According to RPBE, boron interstitial solute in the (112)[1-10] symmetric tilt grain boundary of MoSi2 with the C11b structure (Γ = 1/0.82 atoms/nm²) (remark: not checked against measurements) has a segregation energy at the most stable site, relative to an interstitial site in bulk MoSi2 (negative = favourable) of -1.68 eV.
According to RPBE+D4, interstitial O at the coincidence interface of tetragonal MoSi2(110) with two sheets of graphene (one solute atom per 0.71 nm², matched at 4:13 surface cells, rotated by 13.9°, graphene strained by 2.1% and 1.8%) (remark: not checked against measurements; an idealized interface, with no sites tried inside the graphene) has a segregation energy at the most stable site, relative to an interstitial site in bulk MoSi2 (negative = favourable) of -4.45 eV.
According to RPBE, interstitial O at the coincidence interface of tetragonal MoSi2(110) with TiN(001) (A = 1.06 nm² per solute, coincidence lattice of 6:12 surface meshes, azimuthal rotation 1.7°, TiN strained by 2.7% and -3.8%) (remark: not checked against measurements; an idealized interface, with no sites tried inside the TiN) has a segregation energy at the most stable site, relative to an interstitial site in bulk MoSi2 (negative = favourable) of -3.18 eV.
At the PBEsol level, H incorporated interstitially at the interface of a commensurate heterostructure of tetragonal MoSi2(110) and Ta-terminated WC-type TaN(0001) (A = 0.71 nm² per solute, coincidence lattice of 4:9 surface meshes, azimuthal rotation 0.1°, TaN strained by 2.8% and 2.5%) (remark: not checked against measurements; an idealized interface, with no sites tried inside the TaN) shows a segregation energy at the most stable site, relative to an interstitial site in bulk MoSi2 (negative = favourable) of -1.05 eV.